Calculated properties

| Formula | Symmetry | System | Theory | Formation energy [eV] |
|---|---|---|---|---|
| orthorhombic Al2BaSe2Te2 | Cccm | neutral point defect Va_Al, 28-atom simulation cell, with respect to the elemental phases | r²SCAN | 3.85 |
| TiNb | I4/mmm | neutral Nb-on-Ti antisite (next to 6 Nb and 8 Ti), 32-atom cell, Ti-rich | r²SCAN | -0.21 |
| monoclinic Zn2Sn3MgO6 | Cm | neutral point defect Va_Sn (site 1 of 3), 24-atom simulation cell, with respect to the elemental phases | rVV10 | 4.57 |
| tetragonal LaCa4Se5 | I4/mmm | neutral point defect Va_Se (next to 6 Ca), 30-atom simulation cell, with respect to the elemental phases | PET-OMat-S (machine-learned potential) | 4.70 |